Within DFT (r2SCAN), an O atom (bonded to 3 In and 1 Zn; to 2 In and 1 Zn without the defect; 3.51 Å from the defect) at interstitial H (charge -1; as H on metal; nearest metals In at 1.9 Å, In at 2.3 Å, Zn at 2.6 Å, Zn at 2.9 Å and In at 3.2 Å) in amorphous In-Zn oxide (In:Zn = 5:1) (remark: not checked against measurements; a learned potential made the glass; usually not the lowest form at this charge; without the cell's charged background, about 0.2 eV higher per unit of positive charge; with the core hole its sign may differ) is found to have an initial-state O 1s core-level binding energy shift relative to the O average in the defect-free film of 0.05 eV and a ΔEB(O 1s, initial state) with respect to the same site in the defect-free cell of 0.26 eV.

the gas-phase dissociative ionization e⁻ + GaMe(NH2)2 → Ga(NH2)2 + CH3⁺ + 2 e⁻ was studied in r2SCAN-D4//ωB97X-D3(BJ) (remark: not checked against measurements), where its 0 K thermochemical limit for the reaction equals 13.23 eV.